Relaxed structures from a DFT study of SiH2Cl2 adsorbed on Co/Si-terminated CoSi(100) precovered with 3.2 Me-amd per nm²

They can include metastable forms and reference structures, such as a clean host or a free molecule. Learned potentials proposed many of the starting structures, and made any amorphous part.

A slab (C20Cl2Co64H47N10Si65), relaxed in rev-vdW-DF2 with the first 64 atoms held:
208
Lattice="12.4992 0 0 0 12.4992 0 0 0 27.5" pbc="T T F"
Co 0 2.219 6
Co 6.25 2.219 6
Co 3.125 5.344 6
Co 9.374 5.344 6
Co 0 8.469 6
Co 6.25 8.469 6
Co 3.125 11.594 6
Co 9.374 11.594 6
Si 0.983 0 6.055
Si 7.232 0 6.055
Si 4.107 3.125 6.055
Si 10.357 3.125 6.055
Si 0.983 6.25 6.055
Si 7.232 6.25 6.055
Si 4.107 9.374 6.055
Si 10.357 9.374 6.055
Si 4.687 0.58 6.874
Si 10.937 0.58 6.874
Co 2.468 1.562 6.929
Co 8.718 1.562 6.929
Si 1.562 3.704 6.874
Si 7.812 3.704 6.874
Co 5.593 4.687 6.929
Co 11.842 4.687 6.929
Si 4.687 6.829 6.874
Si 10.937 6.829 6.874
Co 2.468 7.812 6.929
Co 8.718 7.812 6.929
Si 1.562 9.954 6.874
Si 7.812 9.954 6.874
Co 5.593 10.937 6.929
Co 11.842 10.937 6.929
Co 4.687 2.468 8.21
Co 10.937 2.468 8.21
Co 1.562 5.593 8.21
Co 7.812 5.593 8.21
Co 4.687 8.718 8.21
Co 10.937 8.718 8.21
Co 1.562 11.842 8.21
Co 7.812 11.842 8.21
Si 0.58 1.562 8.264
Si 6.829 1.562 8.264
Si 3.704 4.687 8.264
Si 9.954 4.687 8.264
Si 0.58 7.812 8.264
Si 6.829 7.812 8.264
Si 3.704 10.937 8.264
Si 9.954 10.937 8.264
Co 5.344 0 9.138
Co 11.594 0 9.138
Si 3.125 0.983 9.084
Si 9.374 0.983 9.084
Co 2.219 3.125 9.138
Co 8.469 3.125 9.138
Si 0 4.107 9.084
Si 6.25 4.107 9.084
Co 5.344 6.25 9.138
Co 11.594 6.25 9.138
Si 3.125 7.232 9.084
Si 9.374 7.232 9.084
Co 2.219 9.374 9.138
Co 8.469 9.374 9.138
Si 0 10.357 9.084
Si 6.25 10.357 9.084
Co 0.016 2.212 10.426
Co 6.266 2.242 10.428
Co 3.147 5.341 10.422
Co 9.373 5.34 10.434
Co 0.014 8.468 10.414
Co 6.273 8.465 10.413
Co 3.144 11.601 10.418
Co 9.401 11.6 10.415
Si 7.247 0.01 10.471
Si 4.118 3.139 10.497
Si 10.36 3.121 10.492
Si 0.98 6.232 10.488
Si 7.232 6.235 10.51
Si 4.112 9.364 10.472
Si 10.36 9.361 10.487
Si 0.982 12.49 10.478
Si 4.719 0.575 11.293
Si 10.974 0.561 11.322
Co 2.481 1.548 11.309
Co 8.727 1.566 11.32
Si 1.584 3.662 11.327
Co 11.861 4.625 11.328
Si 4.695 6.807 11.309
Si 10.924 6.784 11.297
Co 2.474 7.78 11.335
Co 8.725 7.79 11.345
Si 1.567 9.923 11.306
Si 7.843 9.94 11.297
Co 11.853 10.905 11.345
Co 5.599 10.951 11.303
Si 7.821 3.689 11.355
Co 5.594 4.676 11.398
Co 4.731 2.427 12.605
Co 10.995 2.488 12.613
Co 1.59 5.546 12.569
Co 7.824 5.575 12.643
Co 4.711 8.717 12.562
Co 10.954 8.664 12.568
Co 1.578 11.829 12.573
Co 7.839 11.861 12.568
Si 3.733 10.9 12.741
Si 0.58 1.514 12.813
Si 6.825 1.524 12.815
Si 0.599 7.797 12.821
Si 6.87 7.773 12.783
Si 9.974 10.887 12.779
Si 3.711 4.625 12.863
Si 9.937 4.656 12.858
Co 11.602 6.163 13.344
Si 3.199 0.831 13.385
Si 9.475 0.896 13.396
Co 2.264 9.312 13.419
Si 6.328 10.248 13.398
Co 5.32 6.246 13.483
Si 3.123 7.084 13.547
Co 8.49 9.302 13.489
Co 11.602 12.364 13.524
Co 2.262 2.903 13.554
Co 8.45 2.973 13.564
Si 0.169 4.036 13.611
Si 0.037 10.204 13.577
Si 6.322 4.078 13.676
Si 9.473 7.17 13.702
Co 5.3 12.331 13.712
N 5.241 6.907 15.314
H 12.207 7.901 15.3
H 8.367 11.536 15.288
H 11.034 5.184 15.398
H 1.027 6.287 15.428
H 7.266 6.774 15.407
N 2.985 6.888 15.364
N 8.82 9.503 15.391
N 12.113 9.97 15.363
N 2.132 2.788 15.484
N 8.312 3.018 15.488
N 6.169 3.86 15.509
N 0.184 3.991 15.467
N 11.876 12.241 15.461
H 12.042 1.793 15.615
H 10.283 2.44 15.629
H 4.143 4.357 15.565
N 9.342 7.259 15.589
Cl 2.766 9.993 15.567
Si 4.681 11.337 15.671
Cl 6.281 0.552 15.811
H 3.939 1.746 15.786
H 9.102 5.205 15.874
H 2.464 0.786 15.999
C 4.141 7.111 16.005
C 6.47 7.248 15.97
H 6.642 8.338 15.977
C 12.295 8.707 16.039
C 8.645 10.796 16.042
C 1.866 6.405 16.119
C 12.062 11.097 16.092
C 2.918 1.778 16.179
C 9.372 2.356 16.219
C 1.174 3.393 16.159
C 7.242 3.386 16.172
C 11.696 4.763 16.17
C 9.138 8.479 16.152
C 12.086 0.923 16.267
H 9.138 1.28 16.345
C 4.96 4.149 16.265
H 5.547 10.263 16.27
H 2.11 5.423 16.547
C 9.213 6.112 16.48
H 0.784 8.663 16.513
H 9.573 11.143 16.529
H 0.576 0.891 16.748
H 12.12 5.612 16.733
H 11.524 8.531 16.8
H 7.836 10.768 16.793
H 4.006 11.993 16.833
H 4.68 3.287 16.883
H 11.098 4.152 16.862
H 5.088 5.02 16.923
H 1.576 7.069 16.946
H 6.487 6.882 17.013
H 11.333 1.036 17.068
H 8.32 6.187 17.115
H 9.56 2.781 17.221
H 10.072 6.005 17.157
H 2.973 1.913 17.271
C 4.159 7.564 17.442
H 4.848 8.412 17.56
C 12.285 11.064 17.584
C 7.221 3.274 17.677
C 1.138 3.436 17.674
C 9.199 8.631 17.654
H 3.167 7.896 17.763
H 0.798 11.441 17.81
H 9.67 9.581 17.934
H 7.27 2.214 17.975
H 0.622 4.335 18.028
H 12.212 10.054 17.996
H 0.61 2.567 18.097
H 2.152 3.449 18.092
H 6.322 3.71 18.118
H 8.091 3.784 18.117
H 4.495 6.76 18.12
H 9.748 7.816 18.138
H 8.178 8.648 18.074
H 11.569 11.71 18.112

A slab (C20Cl2Co64H47N10Si65), relaxed in rev-vdW-DF2 with the first 64 atoms held:
208
Lattice="12.4992 0 0 0 12.4992 0 0 0 27.5" pbc="T T F"
Co 0 2.219 6
Co 6.25 2.219 6
Co 3.125 5.344 6
Co 9.374 5.344 6
Co 0 8.469 6
Co 6.25 8.469 6
Co 3.125 11.594 6
Co 9.374 11.594 6
Si 0.983 0 6.055
Si 7.232 0 6.055
Si 4.107 3.125 6.055
Si 10.357 3.125 6.055
Si 0.983 6.25 6.055
Si 7.232 6.25 6.055
Si 4.107 9.374 6.055
Si 10.357 9.374 6.055
Si 4.687 0.58 6.874
Si 10.937 0.58 6.874
Co 2.468 1.562 6.929
Co 8.718 1.562 6.929
Si 1.562 3.704 6.874
Si 7.812 3.704 6.874
Co 5.593 4.687 6.929
Co 11.842 4.687 6.929
Si 4.687 6.829 6.874
Si 10.937 6.829 6.874
Co 2.468 7.812 6.929
Co 8.718 7.812 6.929
Si 1.562 9.954 6.874
Si 7.812 9.954 6.874
Co 5.593 10.937 6.929
Co 11.842 10.937 6.929
Co 4.687 2.468 8.21
Co 10.937 2.468 8.21
Co 1.562 5.593 8.21
Co 7.812 5.593 8.21
Co 4.687 8.718 8.21
Co 10.937 8.718 8.21
Co 1.562 11.842 8.21
Co 7.812 11.842 8.21
Si 0.58 1.562 8.264
Si 6.829 1.562 8.264
Si 3.704 4.687 8.264
Si 9.954 4.687 8.264
Si 0.58 7.812 8.264
Si 6.829 7.812 8.264
Si 3.704 10.937 8.264
Si 9.954 10.937 8.264
Co 5.344 0 9.138
Co 11.594 0 9.138
Si 3.125 0.983 9.084
Si 9.374 0.983 9.084
Co 2.219 3.125 9.138
Co 8.469 3.125 9.138
Si 0 4.107 9.084
Si 6.25 4.107 9.084
Co 5.344 6.25 9.138
Co 11.594 6.25 9.138
Si 3.125 7.232 9.084
Si 9.374 7.232 9.084
Co 2.219 9.374 9.138
Co 8.469 9.374 9.138
Si 0 10.357 9.084
Si 6.25 10.357 9.084
Co 0.015 2.224 10.423
Co 6.272 2.217 10.418
Co 3.137 5.336 10.416
Co 9.388 5.344 10.427
Co 0.011 8.473 10.424
Co 6.265 8.476 10.423
Co 3.141 11.606 10.418
Co 9.395 11.608 10.423
Si 7.237 -0.001 10.501
Si 4.111 3.104 10.485
Si 10.357 3.111 10.494
Si 0.978 6.245 10.472
Si 7.24 6.243 10.489
Si 4.109 9.381 10.484
Si 10.359 9.372 10.498
Si 0.983 12.492 10.497
Si 4.706 0.558 11.322
Si 10.96 0.556 11.336
Si 1.596 3.68 11.308
Si 7.835 3.692 11.329
Co 5.606 4.656 11.282
Co 11.839 4.675 11.325
Si 4.694 6.812 11.292
Si 10.952 6.803 11.336
Co 2.479 7.768 11.292
Co 8.74 7.765 11.326
Si 1.563 9.92 11.299
Si 7.817 9.94 11.284
Co 5.606 10.918 11.348
Co 2.482 1.532 11.355
Co 8.733 1.543 11.358
Co 11.856 10.915 11.351
Co 4.726 2.464 12.595
Co 10.968 2.46 12.61
Co 1.595 5.609 12.571
Co 7.857 5.625 12.612
Co 4.725 8.717 12.571
Co 10.97 8.703 12.595
Co 1.609 11.797 12.585
Co 7.862 11.823 12.596
Si 0.614 1.518 12.802
Si 6.855 1.53 12.799
Si 3.722 4.668 12.779
Si 9.946 4.658 12.816
Si 0.574 7.78 12.832
Si 6.849 7.811 12.821
Si 3.735 10.926 12.831
Si 10.002 10.94 12.844
Co 8.482 9.333 13.328
Si 0.111 4 13.395
Si 6.304 4.075 13.418
Co 5.329 6.191 13.406
Si 3.214 7.172 13.445
Co 2.245 9.284 13.369
Co 2.259 3.047 13.495
Co 8.459 3.029 13.526
Co 5.396 12.415 13.472
Co 11.663 12.406 13.502
Si 3.179 0.881 13.601
Si 9.447 0.903 13.624
Co 11.607 6.078 13.556
Si 9.509 7.21 13.619
Si 0.087 10.27 13.628
Si 6.32 10.273 13.603
N 9.065 0.727 15.438
N 2.748 0.761 15.419
H 11.461 2.018 15.438
N 2.643 3.059 15.42
H 5.616 8.086 15.43
N 5.894 10.162 15.413
H 2.584 11.181 15.389
H 9.502 11.183 15.408
N 5.644 12.449 15.399
N 11.922 12.477 15.429
H 5.097 1.96 15.461
N 8.559 2.977 15.463
H 2.92 5.13 15.467
N 11.474 6.091 15.485
N 9.434 7.152 15.468
H 0.196 8.165 15.527
H 7.867 8.508 15.47
N 12.342 10.211 15.468
H 8.216 5.029 15.585
H 0.995 5.689 15.656
C 5.664 1.243 16.067
C 11.882 1.265 16.118
H 6.685 1.631 16.117
C 2.711 1.924 16.101
C 8.774 1.851 16.13
C 3.033 4.267 16.132
C 5.423 8.956 16.074
C 5.815 11.342 16.092
C 12.158 11.378 16.129
C 9.108 11.934 16.106
C 2.688 11.993 16.126
C 8.167 4.149 16.233
C 0.086 5.542 16.247
C 10.437 6.558 16.152
C 8.401 7.871 16.194
C 0.172 9.012 16.221
H 4.324 8.998 16.217
H 0.399 1.597 16.38
H 4.104 4.23 16.421
H 12.47 4.451 16.409
H 8.102 11.607 16.396
H 7.118 4.059 16.589
H 7.662 7.194 16.661
H 1.161 9.087 16.71
H 3.586 11.802 16.727
H 1.821 11.961 16.791
H 11.274 1.249 17.037
H 2.437 4.435 17.045
H 2.652 7.198 17.008
H 8.823 8.536 16.969
H 11.915 8.8 16.995
H 9.751 11.941 16.997
H 5.243 1.209 17.083
H 8.812 4.312 17.111
H 5.905 8.788 17.052
H 0.224 6.032 17.225
C 8.695 1.832 17.64
C 2.773 1.947 17.611
C 5.952 11.303 17.6
C 12.203 11.34 17.641
C 10.344 6.444 17.657
H 6.698 10.55 17.894
H 8.72 0.817 18.047
H 2.803 0.943 18.046
H 7.775 2.32 17.993
H 1.9 2.479 18.023
H 3.664 2.495 17.955
H 10.757 5.487 18
H 9.305 6.509 17.997
H 0.573 10.774 18.004
H 11.31 10.822 18.031
H 6.268 12.268 18.008
H 9.54 2.394 18.071
H 5.005 11.019 18.088
H 12.237 12.34 18.084
H 10.912 7.244 18.163
H 4.671 6.856 18.421
Si 3.235 7.222 18.368
Cl 3.017 9.123 19.153
Cl 2.197 5.913 19.584

A slab (C20Cl2Co64H47N10Si65), relaxed in rev-vdW-DF2 with the first 64 atoms held:
208
Lattice="12.4992 0 0 0 12.4992 0 0 0 27.5" pbc="T T F"
Co 0 2.219 6
Co 6.25 2.219 6
Co 3.125 5.344 6
Co 9.374 5.344 6
Co 0 8.469 6
Co 6.25 8.469 6
Co 3.125 11.594 6
Co 9.374 11.594 6
Si 0.983 0 6.055
Si 7.232 0 6.055
Si 4.107 3.125 6.055
Si 10.357 3.125 6.055
Si 0.983 6.25 6.055
Si 7.232 6.25 6.055
Si 4.107 9.374 6.055
Si 10.357 9.374 6.055
Si 4.687 0.58 6.874
Si 10.937 0.58 6.874
Co 2.468 1.562 6.929
Co 8.718 1.562 6.929
Si 1.562 3.704 6.874
Si 7.812 3.704 6.874
Co 5.593 4.687 6.929
Co 11.842 4.687 6.929
Si 4.687 6.829 6.874
Si 10.937 6.829 6.874
Co 2.468 7.812 6.929
Co 8.718 7.812 6.929
Si 1.562 9.954 6.874
Si 7.812 9.954 6.874
Co 5.593 10.937 6.929
Co 11.842 10.937 6.929
Co 4.687 2.468 8.21
Co 10.937 2.468 8.21
Co 1.562 5.593 8.21
Co 7.812 5.593 8.21
Co 4.687 8.718 8.21
Co 10.937 8.718 8.21
Co 1.562 11.842 8.21
Co 7.812 11.842 8.21
Si 0.58 1.562 8.264
Si 6.829 1.562 8.264
Si 3.704 4.687 8.264
Si 9.954 4.687 8.264
Si 0.58 7.812 8.264
Si 6.829 7.812 8.264
Si 3.704 10.937 8.264
Si 9.954 10.937 8.264
Co 5.344 0 9.138
Co 11.594 0 9.138
Si 3.125 0.983 9.084
Si 9.374 0.983 9.084
Co 2.219 3.125 9.138
Co 8.469 3.125 9.138
Si 0 4.107 9.084
Si 6.25 4.107 9.084
Co 5.344 6.25 9.138
Co 11.594 6.25 9.138
Si 3.125 7.232 9.084
Si 9.374 7.232 9.084
Co 2.219 9.374 9.138
Co 8.469 9.374 9.138
Si 0 10.357 9.084
Si 6.25 10.357 9.084
Co 0.022 2.223 10.418
Co 6.271 2.235 10.421
Co 3.147 5.338 10.423
Co 9.391 5.351 10.414
Co 0.013 8.459 10.423
Co 6.261 8.477 10.429
Co 3.137 11.596 10.412
Co 9.387 11.59 10.415
Si 7.231 0.003 10.483
Si 4.11 3.123 10.483
Si 10.367 3.097 10.489
Si 0.997 6.242 10.494
Si 7.235 6.263 10.477
Si 4.107 9.362 10.501
Si 10.364 9.372 10.48
Si 0.978 12.487 10.486
Si 10.938 0.547 11.328
Si 4.698 0.57 11.301
Co 2.475 1.526 11.339
Co 8.733 1.533 11.344
Si 1.604 3.68 11.316
Si 7.85 3.678 11.308
Co 5.605 4.685 11.327
Co 11.852 4.68 11.331
Si 4.71 6.805 11.336
Si 10.956 6.807 11.309
Co 2.502 7.751 11.329
Co 8.709 7.834 11.338
Si 1.559 9.909 11.29
Si 7.798 9.934 11.322
Co 5.59 10.919 11.348
Co 11.854 10.903 11.341
Co 10.969 2.437 12.6
Co 4.711 2.479 12.577
Co 1.612 5.593 12.609
Co 7.863 5.607 12.57
Co 4.734 8.704 12.608
Co 10.968 8.674 12.584
Co 1.576 11.785 12.566
Co 7.816 11.806 12.552
Si 9.967 4.623 12.716
Si 9.983 10.907 12.747
Si 0.591 1.487 12.778
Si 6.883 1.543 12.804
Si 3.709 4.654 12.831
Si 0.585 7.777 12.84
Si 3.728 10.925 12.812
Si 6.841 7.811 12.857
Co 2.21 9.297 13.344
Si 0.104 3.975 13.409
Si 6.369 3.987 13.398
Si 9.416 7.194 13.431
Co 5.389 12.483 13.428
Co 2.223 2.98 13.509
Co 8.521 3.024 13.518
Co 5.405 6.077 13.548
Co 11.617 12.394 13.477
Si 3.171 0.849 13.56
Co 11.595 6.067 13.607
Si 3.283 7.179 13.619
Co 8.509 9.369 13.555
Si 9.365 0.669 13.731
Si 0.046 10.256 13.655
Si 6.268 10.356 13.664
H 12.222 6.532 14.92
N 2.719 0.559 15.342
N 11.891 0.054 15.396
N 5.604 0.225 15.355
N 2.407 2.819 15.44
H 1.547 8.214 15.441
N 8.745 10.004 15.395
H 3.539 11.14 15.408
H 4.735 2.124 15.518
Si 10.83 5.486 15.549
N 5.342 6.142 15.476
N 3.226 7.039 15.456
H 5.639 8.387 15.546
N 12.174 10.274 15.486
N 5.83 10.439 15.474
N 8.904 12.426 15.463
H 10.999 1.934 15.559
H 6.477 2.123 15.557
Cl 9.221 3.931 15.647
H 2.177 4.873 15.636
H 7.389 5.784 15.601
H 1.803 11.181 15.634
H 0.246 1.965 15.678
H 7.835 8.156 15.748
H 11.892 8.221 15.653
C 5.597 1.567 15.908
H 8.262 1.836 15.899
C 2.729 11.712 15.877
C 11.858 1.388 15.972
C 8.935 11.164 16.012
C 2.538 1.667 16.084
C 4.272 6.532 16.142
C 12.119 11.483 16.121
C 5.703 11.643 16.098
C 2.619 4.04 16.191
C 6.506 5.711 16.242
C 2.123 7.636 16.179
C 5.446 9.245 16.194
H 3.705 4.221 16.279
C 8.528 8.831 16.258
C 11.979 9.093 16.309
H 10.101 6.457 16.419
H 9.452 8.262 16.423
H 4.365 9.255 16.424
C 8.623 0.969 16.451
H 6.422 4.652 16.556
H 1.453 6.887 16.639
H 11.047 9.166 16.881
H 9.505 1.299 17.025
H 5.589 1.604 17.008
H 2.465 8.34 16.959
H 0.291 8.923 17.034
H 2.881 11.695 16.962
H 11.776 1.404 17.068
Cl 12.026 4.628 17.111
H 6.677 6.33 17.139
H 5.997 9.103 17.139
H 7.838 0.67 17.158
H 2.179 4.024 17.198
H 8.086 9.082 17.235
C 9.18 11.132 17.519
C 2.537 1.639 17.592
C 4.191 6.452 17.647
C 12.427 11.492 17.603
C 5.576 11.621 17.603
H 9.695 10.215 17.82
H 0.903 11.012 17.77
H 9.793 11.983 17.826
H 4.639 11.119 17.889
H 12.47 0.001 18.021
H 5.571 0.12 18.048
H 2.528 0.625 18
H 1.658 2.172 17.984
H 3.43 2.153 17.982
H 4.783 5.612 18.029
H 3.154 6.316 17.977
H 4.573 7.373 18.119
H 6.383 11.039 18.066
H 8.253 11.183 18.106
H 11.697 10.914 18.181

A slab (C20Cl2Co64H47N10Si65), relaxed in rev-vdW-DF2 with the first 64 atoms held:
208
Lattice="12.4992 0 0 0 12.4992 0 0 0 27.5" pbc="T T F"
Co 0 2.219 6
Co 6.25 2.219 6
Co 3.125 5.344 6
Co 9.374 5.344 6
Co 0 8.469 6
Co 6.25 8.469 6
Co 3.125 11.594 6
Co 9.374 11.594 6
Si 0.983 0 6.055
Si 7.232 0 6.055
Si 4.107 3.125 6.055
Si 10.357 3.125 6.055
Si 0.983 6.25 6.055
Si 7.232 6.25 6.055
Si 4.107 9.374 6.055
Si 10.357 9.374 6.055
Si 4.687 0.58 6.874
Si 10.937 0.58 6.874
Co 2.468 1.562 6.929
Co 8.718 1.562 6.929
Si 1.562 3.704 6.874
Si 7.812 3.704 6.874
Co 5.593 4.687 6.929
Co 11.842 4.687 6.929
Si 4.687 6.829 6.874
Si 10.937 6.829 6.874
Co 2.468 7.812 6.929
Co 8.718 7.812 6.929
Si 1.562 9.954 6.874
Si 7.812 9.954 6.874
Co 5.593 10.937 6.929
Co 11.842 10.937 6.929
Co 4.687 2.468 8.21
Co 10.937 2.468 8.21
Co 1.562 5.593 8.21
Co 7.812 5.593 8.21
Co 4.687 8.718 8.21
Co 10.937 8.718 8.21
Co 1.562 11.842 8.21
Co 7.812 11.842 8.21
Si 0.58 1.562 8.264
Si 6.829 1.562 8.264
Si 3.704 4.687 8.264
Si 9.954 4.687 8.264
Si 0.58 7.812 8.264
Si 6.829 7.812 8.264
Si 3.704 10.937 8.264
Si 9.954 10.937 8.264
Co 5.344 0 9.138
Co 11.594 0 9.138
Si 3.125 0.983 9.084
Si 9.374 0.983 9.084
Co 2.219 3.125 9.138
Co 8.469 3.125 9.138
Si 0 4.107 9.084
Si 6.25 4.107 9.084
Co 5.344 6.25 9.138
Co 11.594 6.25 9.138
Si 3.125 7.232 9.084
Si 9.374 7.232 9.084
Co 2.219 9.374 9.138
Co 8.469 9.374 9.138
Si 0 10.357 9.084
Si 6.25 10.357 9.084
Co 0.015 2.224 10.423
Co 6.272 2.217 10.419
Co 3.137 5.335 10.417
Co 9.388 5.344 10.427
Co 0.01 8.472 10.423
Co 6.264 8.476 10.423
Co 3.141 11.606 10.418
Co 9.395 11.608 10.423
Si 4.11 3.104 10.486
Si 10.357 3.111 10.495
Si 0.978 6.245 10.472
Si 7.241 6.243 10.489
Si 4.109 9.382 10.484
Si 10.358 9.372 10.498
Si 0.982 12.493 10.497
Si 7.237 12.498 10.501
Si 4.705 0.558 11.322
Si 10.96 0.555 11.337
Si 1.595 3.681 11.31
Si 7.837 3.692 11.328
Co 5.606 4.655 11.283
Co 11.838 4.676 11.327
Si 4.694 6.812 11.291
Si 10.953 6.804 11.336
Co 2.478 7.767 11.29
Co 8.739 7.765 11.327
Si 1.563 9.92 11.297
Si 7.816 9.941 11.285
Co 5.605 10.918 11.349
Co 2.48 1.533 11.356
Co 8.734 1.542 11.357
Co 11.855 10.915 11.351
Co 4.724 2.465 12.596
Co 10.969 2.459 12.611
Co 1.594 5.611 12.571
Co 7.858 5.624 12.612
Co 4.724 8.717 12.571
Co 10.969 8.704 12.593
Co 1.608 11.798 12.584
Co 7.86 11.825 12.599
Si 0.612 1.517 12.805
Si 6.854 1.531 12.795
Si 3.72 4.666 12.781
Si 9.948 4.658 12.817
Si 0.573 7.781 12.829
Si 6.847 7.812 12.821
Si 3.733 10.927 12.831
Si 10.001 10.938 12.844
Co 8.476 9.335 13.329
Si 0.109 4.002 13.399
Si 6.307 4.074 13.417
Co 5.329 6.191 13.404
Si 3.214 7.17 13.441
Co 2.246 9.284 13.364
Co 2.254 3.05 13.499
Co 8.464 3.027 13.525
Co 5.394 12.417 13.472
Co 11.662 12.402 13.506
Si 3.175 0.883 13.599
Si 9.449 0.9 13.624
Co 11.607 6.082 13.558
Si 9.508 7.21 13.613
Si 0.087 10.267 13.626
Si 6.314 10.276 13.61
N 9.059 0.72 15.439
N 2.735 0.764 15.415
H 11.487 2.011 15.447
N 2.632 3.064 15.428
H 5.572 8.092 15.42
H 7.87 8.527 15.449
N 5.859 10.167 15.418
H 2.547 11.187 15.381
H 9.484 11.174 15.41
N 5.637 12.456 15.402
N 11.914 12.463 15.436
H 4.979 1.932 15.526
N 8.578 2.975 15.463
H 2.904 5.141 15.487
N 11.474 6.106 15.489
N 9.431 7.162 15.46
H 0.256 8.161 15.523
N 12.351 10.198 15.468
H 8.256 5.031 15.59
H 1.001 5.735 15.677
H 6.679 1.721 15.832
C 5.7 1.27 16.021
C 11.873 1.246 16.134
C 8.766 1.843 16.129
C 2.712 1.927 16.102
C 3.032 4.271 16.141
C 10.432 6.573 16.15
C 5.409 8.953 16.085
C 5.778 11.345 16.098
C 12.153 11.361 16.131
C 9.091 11.927 16.106
C 2.664 11.997 16.119
C 8.173 4.144 16.227
C 8.4 7.891 16.179
C 0.225 9.008 16.217
C 0.088 5.565 16.254
H 4.321 8.99 16.286
H 0.385 1.559 16.436
H 4.107 4.236 16.408
H 12.488 4.47 16.398
H 8.08 11.606 16.391
H 7.109 4.062 16.537
H 7.657 7.221 16.648
H 1.224 9.104 16.683
H 3.563 11.793 16.716
H 1.799 11.975 16.788
H 11.232 1.234 17.031
H 8.823 8.56 16.95
H 5.941 8.767 17.034
H 11.991 8.776 17.006
H 9.73 11.93 17.001
H 5.502 1.266 17.104
H 8.783 4.293 17.133
H 2.457 4.438 17.068
H 0.211 6.044 17.24
C 8.632 1.813 17.634
C 2.824 1.94 17.609
C 5.862 11.278 17.609
C 12.187 11.318 17.644
C 10.325 6.463 17.654
H 3.729 2.483 17.921
H 6.701 10.632 17.912
H 8.621 0.793 18.031
H 2.866 0.932 18.035
H 7.707 2.314 17.953
H 10.746 5.512 18.004
H 9.281 6.515 17.981
H 0.57 10.776 18.012
H 4.948 10.831 18.035
H 11.306 10.772 18.022
H 9.469 2.355 18.105
H 1.966 2.471 18.055
H 6.005 12.259 18.069
H 12.187 12.317 18.091
H 10.876 7.274 18.163
Cl 2.809 7.282 18.39
Cl 5.809 5.751 18.558
Si 4.541 7.084 19.476
H 5.214 8.404 19.542
H 4.198 6.551 20.816
